Calculated properties

[AFQMC on the volume (against r2SCAN)] GaB4O6N (space group P6_3mc, #186): correction by AFQMC to the volume = 0.0 %
[AFQMC on the volume (against r2SCAN+rVV10)] zinc tetrafluoroborate (space group P-3, #147): correction by AFQMC to the volume = 5.3 %
[AFQMC on the volume (against r2SCAN)] theta-alumina: correction by AFQMC to the volume = 0.9 %
[AFQMC on the volume (against r2SCAN+rVV10)] calcite-type magnesium carbonate: correction by AFQMC to the volume = 1.1 %
[AFQMC on the volume (against r2SCAN)] TlAsTeO6 (space group P312, #149): correction by AFQMC to the volume = -1.3 %
[AFQMC on the volume (against r2SCAN)] Cs3SbO4 (space group I-43m, #217): correction by AFQMC to the volume = -3.1 %
[AFQMC on the volume (against r2SCAN)] Sr3CdO4 (space group Pm-3m, #221): correction by AFQMC to the volume = -0.9 %
[AFQMC on the volume (against r2SCAN)] SrBe2N2 (space group I4/mcm, #140): correction by AFQMC to the volume = -0.2 %
[AFQMC on the volume (against r2SCAN)] double perovskite NaBa2IO6: correction by AFQMC to the volume = -1.4 %